{"formula": "monoclinic Fr₅BrClI₃", "sg": "Cm", "xc": "SOGGA", "excess enthalpy over a mechanical mixture of C2/m Fr₅Br₂I₃ and C2/m Fr₅Cl₂I₃ [meV/atom]": 0.272}